DFT results

Q: What does LDA give for ScGe2NbTe8 (Cm) (remark: doubtful: it includes the strain energy of another functional's geometry)?
A: The E_f is -0.4 eV/atom.

Task: estimate the GGA-PBEsol result for monoclinic Ga₂AlLi₃O₆ (C2/m, No. 12).
Answer: E_f -2.3 eV/atom

Task: estimate the WC result for orthorhombic NbY₃O₇ (Cmcm, No. 63) (remark: doubtful: it includes the strain energy of another functional's geometry).
Answer: E_f -3.5 eV/atom

Q: What does r²SCAN give for monoclinic WNbSe₄ (C2/m, No. 12) (remark: doubtful: it includes the strain energy of another functional's geometry)?
A: The E_f is -0.8 eV/atom.

Task: estimate the GGA-PBEsol result for tetragonal TiHf₂SiO₈ (I4̄m2, No. 119).
Answer: E_f -3.2 eV/atom

Q: What does GGA-PBEsol give for monoclinic Rh₃LiNa₂O₆ (C2/m, No. 12) (remark: doubtful: it includes the strain energy of another functional's geometry)?
A: The E_f is -1.2 eV/atom.

Task: estimate the MACE-MPA-0 (machine-learned potential) result for monoclinic AlGaIn₂N₄ (Pm, No. 6).
Answer: E_f -0.4 eV/atom

Q: What does r2SCAN+D3(BJ) give for monoclinic ordered WSe₁.₅S₀.₅ (Cm, No. 8)?
A: The E_f is -0.7 eV/atom.

Task: estimate the r²SCAN result for monoclinic NbTaSc₂O₈ (P2, No. 3) (remark: doubtful: it includes the strain energy of another functional's geometry).
Answer: E_f -3.5 eV/atom

Task: estimate the PET-MAD-S 1.6 (machine-learned potential) result for ThCr2Si2-type Ru₂BaAs₂ (I4/mmm, No. 139).
Answer: E_f -0.8 eV/atom

Q: What does GGA-PBE give for monoclinic NbAl₄HfC₆ (C2/m, No. 12)?
A: The E_f is 0.1 eV/atom.

Experimentally, WN (P-6m2) has a formation enthalpy of -24.5 kJ/mol (δ, WC-type, 298 K).
Q: What does LDA give for δ-WN?
A: The E_f is -0.5 eV/atom.

Task: estimate the GGA-PBE result for a nanosheet of Sn₄SeS₃Te₄.
Answer: E_f -0.2 eV/atom

Task: estimate the PBE+D3(BJ) result for a nanosheet of monoclinic ordered HfSe₁.₅S₀.₅ (Cm, No. 8) (layer number N = 1).
Answer: E_f -1.3 eV/atom

Experiment gives Al2O3 (phase not stated) a formation enthalpy of -398 kcal/mol (298 K).
Q: What does r²SCAN give for theta-Al₂O₃ (remark: doubtful: it includes the strain energy of another functional's geometry)?
A: The E_f is -3.3 eV/atom.

Task: estimate the rSCAN result for monoclinic Ag₈NaK₃S₆ (Cm, No. 8) (remark: doubtful: it includes the strain energy of another functional's geometry).
Answer: E_f -0.6 eV/atom